| Compound | Symmetry | Case | Method | Remark | Result |
|---|---|---|---|---|---|
| strontium gallium tantalate | I4/m, tetragonal | titanium incorporated on the tantalum sublattice | r2SCAN with HSE06 band edges | - | unpaired-spin count for q = +1 0.00; unpaired-spin count for q = 0 1; unpaired-spin count for q = -1 0.00; unpaired-spin count for q = -2 1 |
| Y4Ti3GeO14 | R-3m | Sb on Ge's site | r2SCAN with HSE06 band edges | - | unpaired-spin count for q = +1 0.00; unpaired-spin count for q = 0 1; unpaired-spin count for q = -1 0.00 |
| ZnAlON | Pmc21 | N vacancy | r2SCAN with HSE06 band edges | further charges may be stable | unpaired-spin count for q = +3 0.00; unpaired-spin count for q = +1 0.00; unpaired-spin count for q = 0 1 |
| Sr2NF | Fd-3m | interstitial F | r2SCAN with HSE06 band edges | further charges may be stable | unpaired-spin count for q = 0 1; unpaired-spin count for q = -1 0.00 |
| V$_3$AlO$_9$ | C2/c, monoclinic | hydrogen interstitial | r2SCAN with HSE06 band edges | - | unpaired-spin count for q = +1 0.00; unpaired-spin count for q = 0 1 |
| Al4SiO8 | C2/m | Ti on Al's site, site 4i at 0.24 0 0.64 | r2SCAN with HSE06 band edges | - | unpaired-spin count for q = +1 0.00; unpaired-spin count for q = 0 1; unpaired-spin count for q = -1 2 |
| ZnAl2Te4 | I-4 | Te on Al's site, site 2b at 0 0 0.5 | r2SCAN+rVV10 with HSE06 band edges | further charges may be stable | unpaired-spin count for q = +1 0.00; unpaired-spin count for q = 0 1; unpaired-spin count for q = -1 0.00; unpaired-spin count for q = -3 0.00 |
| ZnHgS$_2$ | Cm, monoclinic | iron incorporated on the zinc sublattice, site at 0.49 0 0.48, multiplicity 2, Wyckoff letter a | r2SCAN with HSE06 band edges | further charges may be stable | unpaired-spin count for q = +1 5; unpaired-spin count for q = 0 4 |